First-principles data

RuNi2Ag (R-3m, No. 166) by DFT (r2SCAN) => lowest ω_opt(Γ) (< 0 if imaginary) 67.64 cm-1
TiRu3C2N2 (I4/mmm) by PET-MAD-S 1.6 (machine-learned potential) => lowest ω_opt(Γ) (< 0 if imaginary) -278.3 cm-1
FePtP (P4/nmm, No. 129) by DFT (PBEsol) => lowest ω_opt(Γ) (< 0 if imaginary) 45.93 cm-1
MgZn2In2Se6 (P1, No. 1), +1% biaxial strain in the (100) plane by MACE-MPA-0 (machine-learned potential) => lowest ω_opt(Γ) (< 0 if imaginary) 43.06 cm-1